Calculated properties

compound; case; method; remark; result
reaction of H₃PO₄(aq) with the low-k SiOCH model cluster Si(OSiH₃)₃-CH₃ that cleaves the Si–C bond; 3 additional explicit H₂O, etchant at 1 mol L⁻¹, alternative pathway (associative) rather than the lowest found; r²SCAN-D4/SMD//B3LYP-D4; this method missed its lab check; Gibbs free energy barrier at 25 °C (largest rise from the reactants or any preceding minimum) 181.8 kJ/mol
the aqueous cleavage of the Si-Ge bond of Si(GeH3)(OH)2-GeH3 (a cluster model of SiGe) by water (helped by F⁻); 3 further explicit waters, etchant at 1 mol/L, direct path with no adduct; ωB97M-V/SMD//B3LYP-D4; "this method missed its lab check; ωB97M-V's barriers for Ge and SiGe are far above those from measured etch rates"; "Gibbs free energy barrier at 25 °C (largest rise from the reactants or any preceding minimum) 58.3 kJ/mol; base-10 logarithm of the per-bond Eyring rate in s⁻¹ at 25 °C and an etchant concentration of 1 mol L⁻¹ 2.6; per-bond log_10(k_TST/L mol⁻¹ s⁻¹) at 25 °C in the dilute limit 2.6"
wet-etch step in which aqueous HF₂⁻ cleaves the SiC or SiCO model cluster Si(OH)₃-CH₂CH₂SiH₃ at the Si-C bond; 3 further explicit waters, etchant at 1 mol/L, an alternative to the lowest path found, dissociative path; r²SCAN-D4/SMD//B3LYP-D4; "this method missed its lab check; the vibrations don't confirm a saddle"; Gibbs free energy barrier at 25 °C (largest rise from the reactants or any preceding minimum) 156.8 kJ/mol
the aqueous oxidation of the Ge-Sn bond of GeF3-SnH3 (a cluster model of GeSn) by H2O2; 3 further explicit waters, etchant at 1 mol/L, multistep oxidation; ωB97M-V/C-PCM//B3LYP-D4; this method missed its lab check; "maximum Gibbs energy rise from the reactants or any on- or off-path minimum to a later transition state at 25 °C 100.6 kJ/mol; base-10 logarithm of the per-bond Eyring rate in s⁻¹ at 25 °C and an etchant concentration of 1 mol L⁻¹ -4.8"
aqueous cleavage of the Si-O bond of Si(OH)2-O in the ring Si(OH)2O(SiH2O)4 (a cluster model of SiO2) by HF with H3O⁺; 3 extra explicit H2O, [preassociated etchant] = 1 M, associative alternative to the lowest-energy path found; PBE0-D3(BJ)/SMD//B3LYP-D4; this method missed its lab check; Gibbs free energy barrier at 25 °C (largest rise from the reactants or any preceding minimum) 69.3 kJ/mol
Si–O bond cleavage in SiF₃-OSi(CH₃)₃ (silylated oxide or low-k film cluster model) by HF₂⁻ in aqueous solution; 3 extra explicit H2O, [etchant] = 1 M, associative pathway; ωB97M-V/SMD//B3LYP-D4; "this method missed its lab check; rough, as its top isn't a saddle"; "Gibbs free energy barrier at 25 °C (largest rise from the reactants or any preceding minimum) 30.1 kJ/mol; base-10 logarithm of the per-bond Eyring rate in s⁻¹ at 25 °C and an etchant concentration of 1 mol L⁻¹ 7.5; per-bond log_10(k_TST/L mol⁻¹ s⁻¹) at 25 °C in the dilute limit 7.5"
oxidation by aqueous H₂O₂ of the Si–Si bond in silicon modeled as a SiH₂(OH)–SiH₃ cluster; 3 extra explicit H2O, [etchant] = 1 M, multistep oxidation pathway; PBE0-D3(BJ)/SMD//B3LYP-D4; this method missed its lab check; "Gibbs free energy barrier at 25 °C (largest rise from the reactants or any preceding minimum) 74.0 kJ/mol; base-10 logarithm of the per-bond Eyring rate in s⁻¹ at 25 °C and an etchant concentration of 1 mol L⁻¹ -0.2"
the aqueous cleavage of the Si-N bond of Si(NHSiH3)2(OH)-NHSiH3 (a cluster model of silicon nitride) by water (helped by F⁻); 3 further explicit waters, etchant at 1 mol/L, associative path; PBE0-D3(BJ)/SMD//B3LYP-D4; "this method missed its lab check; ωB97M-V's Si-N barriers are far below those from measured etch rates"; "Gibbs free energy barrier at 25 °C (largest rise from the reactants or any preceding minimum) 92.1 kJ/mol; base-10 logarithm of the per-bond Eyring rate in s⁻¹ at 25 °C and an etchant concentration of 1 mol L⁻¹ -3.3"
the aqueous cleavage of the Si-O bond of Si(OH)3-OSiH3 (a cluster model of SiO2) by OH⁻; 1 further explicit water, etchant at 1 mol/L, associative path; ωB97M-V/SMD//B3LYP-D4; "this method missed its lab check; with so few waters the separated reactants lie too high, so the etchant seems too reactive"; "Gibbs free energy barrier at 25 °C (largest rise from the reactants or any preceding minimum) 48.5 kJ/mol; base-10 logarithm of the per-bond Eyring rate in s⁻¹ at 25 °C and an etchant concentration of 1 mol L⁻¹ 4.3; per-bond log_10(k_TST/L mol⁻¹ s⁻¹) at 25 °C in the dilute limit 9.7"
oxidative attack of HO₂⁻ on the Ge–H bond of the germanium model cluster GeH(GeH₃)₂-H in water; extra explicit H2O: 4, etchant: 1 mol/L, mechanism: one-step oxidation; r²SCAN-D4/SMD//B3LYP-D4; "this method missed its lab check; B3LYP-D4 and ωB97M-V disagree, so the saddle may be misplaced; ωB97M-V's barriers for Ge and SiGe are far above those from measured etch rates"; "Gibbs free energy barrier at 25 °C (largest rise from the reactants or any preceding minimum) 71.8 kJ/mol; base-10 logarithm of the per-bond Eyring rate in s⁻¹ at 25 °C and an etchant concentration of 1 mol L⁻¹ 0.2"
aqueous cleavage of the Si-O bond of Si(OSi(OH)3)(OH)2-OSi(OH)3 (a cluster model of SiO2) by water; alt. to lowest path found, associative mechanism, pure H₂O, 3 additional explicit H₂O; LC-ωPBE-D3(BJ)/SMD//B3LYP-D4; this method missed its lab check; Gibbs free energy barrier at 25 °C (largest rise from the reactants or any preceding minimum) 81.8 kJ/mol
aqueous cleavage of the Si-N bond of Si(SiH3)(NH2)2-NHSiH3 (a cluster model of silicon-rich nitride) by F⁻; 3 extra explicit H2O, [etchant] = 1 M, associative pathway; ωB97M-V/SMD//B3LYP-D4; "this method missed its lab check; the vibrations don't confirm a saddle; ωB97M-V's Si-N barriers are far below those from measured etch rates"; "Gibbs free energy barrier at 25 °C (largest rise from the reactants or any preceding minimum) 76.7 kJ/mol; base-10 logarithm of the per-bond Eyring rate in s⁻¹ at 25 °C and an etchant concentration of 1 mol L⁻¹ -0.7; per-bond log_10(k_TST/L mol⁻¹ s⁻¹) at 25 °C in the dilute limit -0.7"
Si–Cl cleavage reaction of SiH₃-Cl with OH⁻ in water; direct mechanism with no adduct intermediate, 3 additional explicit waters, etchant concentration 1 mol/L; r²SCAN-D4/SMD//B3LYP-D4; "this method missed its lab check; rough, as its top isn't a saddle"; "Gibbs free energy barrier at 25 °C (largest rise from the reactants or any preceding minimum) 32.2 kJ/mol; base-10 logarithm of the per-bond Eyring rate in s⁻¹ at 25 °C and an etchant concentration of 1 mol L⁻¹ 7.2"
aqueous cleavage of the Si-O bond of Si(CH2Cl)(OH)2-OSiH3 (a cluster model of a low-k film or a silane's monolayer) by HF; 3 extra explicit H2O, [etchant] = 1 M, associative pathway; DLPNO-CCSD(T)/CBS//B3LYP-D4 plus ωB97M-V/SMD solvation; this method missed its lab check; "Gibbs free energy barrier at 25 °C (largest rise from the reactants or any preceding minimum) 65.7 kJ/mol; base-10 logarithm of the per-bond Eyring rate in s⁻¹ at 25 °C and an etchant concentration of 1 mol L⁻¹ 1.3"
aqueous-phase Si–H bond breaking induced by OH⁻ in the SiH(GeH₃)F–H cluster representing SiGe; 3 additional explicit H₂O, etchant at 1 mol L⁻¹, alternative pathway (associative) rather than the lowest found; ωB97M-V/C-PCM//B3LYP-D4; "this method missed its lab check; rough, as a constrained structure stands in for a saddle"; Gibbs free energy barrier at 25 °C (largest rise from the reactants or any preceding minimum) 57.4 kJ/mol
H₃PO₄-promoted Si–N hydrolysis of the silicon nitride model cluster Si(NH₂)₃-NH₂ in water; 3 extra explicit H2O, [etchant] = 1 M, associative pathway; DLPNO-CCSD(T)/CBS//B3LYP-D4 plus ωB97M-V/SMD solvation; "this method missed its lab check; ωB97M-V's Si-N barriers are far below those from measured etch rates"; "Gibbs free energy barrier at 25 °C (largest rise from the reactants or any preceding minimum) 44.3 kJ/mol; base-10 logarithm of the per-bond Eyring rate in s⁻¹ at 25 °C and an etchant concentration of 1 mol L⁻¹ 5.0"
aqueous cleavage of the Si-O bond of Si(CH=CH2)(OH)2-OSiH3 (a cluster model of a low-k film or a silane's monolayer) by water; extra explicit H2O: 3, medium: pure water, mechanism: associative; LC-ωPBE-D3(BJ)/SMD//B3LYP-D4; this method missed its lab check; "Gibbs free energy barrier at 25 °C (largest rise from the reactants or any preceding minimum) 99.4 kJ/mol; log₁₀(k_TST/s⁻¹) per bond (pure H₂O, 25 °C) -4.6"
OH⁻ attack on the germanium model cluster Ge(GeH₃)(OH)₂-H in water with cleavage of the Ge–H bond; 3 additional explicit H₂O, etchant at 1 mol L⁻¹, alternative pathway (associative) rather than the lowest found; ωB97M-V/C-PCM//B3LYP-D4; "this method missed its lab check; ωB97M-V's barriers for Ge and SiGe are far above those from measured etch rates"; Gibbs free energy barrier at 25 °C (largest rise from the reactants or any preceding minimum) 95.7 kJ/mol
aqueous-phase Ge–Ge cleavage reaction of GeH₂F-GeH₃ (a cluster model for Ge) with F⁻; 3 additional explicit H₂O, etchant at 1 mol L⁻¹, alternative pathway (associative) rather than the lowest found; PBE0-D3(BJ)/SMD//B3LYP-D4; "this method missed its lab check; rough, as a constrained structure stands in for a saddle; ωB97M-V's barriers for Ge and SiGe are far above those from measured etch rates"; Gibbs free energy barrier at 25 °C (largest rise from the reactants or any preceding minimum) 134.8 kJ/mol
the aqueous cleavage of the Si-Si bond of Si(OH)-Si across the dimer of a nine-atom cage cut from Si(100) and capped with H (a cluster model of silicon) by F⁻; 3 further explicit waters, etchant at 1 mol/L, associative path; ωB97M-V/C-PCM//B3LYP-D4; this method missed its lab check; "Gibbs free energy barrier at 25 °C (largest rise from the reactants or any preceding minimum) 69.4 kJ/mol; base-10 logarithm of the per-bond Eyring rate in s⁻¹ at 25 °C and an etchant concentration of 1 mol L⁻¹ 0.6"
the aqueous cleavage of the Al-N bond of Al(OH)2(H2O)-NHAl(OH)2(H2O) (a cluster model of AlN) by OH⁻; 3 further explicit waters, etchant at 1 mol/L, hydrolysis; LC-ωPBE-D3(BJ)/SMD//B3LYP-D4; "this method missed its lab check; the metal has fewer neighbors than in many solids, so may react far more easily than its film; the metal may hold too few waters; ωB97M-V's barriers on metals are below measured ones; forms with a further bridge, which can be much lower, were left out"; "Gibbs free energy barrier at 25 °C (largest rise from the reactants or any preceding minimum) 54.8 kJ/mol; base-10 logarithm of the per-bond Eyring rate in s⁻¹ at 25 °C and an etchant concentration of 1 mol L⁻¹ 3.2"
the aqueous cleavage of the Si-N bond of SiH(OH)2-NHSiH3 (a cluster model of silicon nitride) by HF; 3 further explicit waters, etchant at 1 mol/L, an alternative to the lowest path found, associative path; PBE0-D3(BJ)/SMD//B3LYP-D4; "this method missed its lab check; ωB97M-V's Si-N barriers are far below those from measured etch rates"; Gibbs free energy barrier at 25 °C (largest rise from the reactants or any preceding minimum) 60.1 kJ/mol
Ge-Ge bond cleavage in Ge(GeH₃)(OH)₂-GeH₃ (a cluster model of germanium) by NH₂O⁻ in aqueous solution; 3 extra explicit H2O, [etchant] = 1 M, associative pathway; LC-ωPBE-D3(BJ)/SMD//B3LYP-D4; "this method missed its lab check; ωB97M-V's barriers for Ge and SiGe are far above those from measured etch rates"; "Gibbs free energy barrier at 25 °C (largest rise from the reactants or any preceding minimum) 82.1 kJ/mol; base-10 logarithm of the per-bond Eyring rate in s⁻¹ at 25 °C and an etchant concentration of 1 mol L⁻¹ -1.6"
the aqueous cleavage of the Si-O bond of Si(OH)3-OAs(OH)2 (a cluster model of arsenic-doped oxide) by OH⁻; 3 further explicit waters, etchant at 1 mol/L, associative path; r²SCAN-D4/SMD//B3LYP-D4; this method missed its lab check; "Gibbs free energy barrier at 25 °C (largest rise from the reactants or any preceding minimum) 42.3 kJ/mol; base-10 logarithm of the per-bond Eyring rate in s⁻¹ at 25 °C and an etchant concentration of 1 mol L⁻¹ 5.4"